Simulation summary

4H-silicon carbide (P6<sub>3</sub>mc, No. 186), silicon on the carbon site adjacent to interstitial fluorine, 4H polytype, charge 0, spin 1/2, on the hexagonal site of C, about Cs symmetry, nucleus: C with 4 Si at 1.85 to 1.91 Å, 3.19 Å from the atom with the most spin, mean of 2 alike; PBEsol on HSE06 geometries (remark: this charge is never the stable one); isotropic ¹³C hyperfine coupling a 5.66 MHz; axial ¹³C hyperfine coupling b (A∥ = a + 2b) 4.71 MHz; net spin on the atom (in its Voronoi cell) 0.042 electrons
cubic diamond (carbon), scandium on a lattice site, charge 0, spin 1/2, about Cs symmetry, nucleus: C with 4 C at 1.52 to 1.55 Å, 2.23 Å from the atom with the most spin, mean of 2 alike; hybrid DFT (HSE06); isotropic ¹³C hyperfine coupling a 29.7 MHz; axial ¹³C hyperfine coupling b (A∥ = a + 2b) 3.77 MHz; net spin on the atom (in its Voronoi cell) 0.030 electrons; net s spin on the atom (in its PAW sphere) 0.004 electrons; net p spin on the atom (in its PAW sphere) 0.018 electrons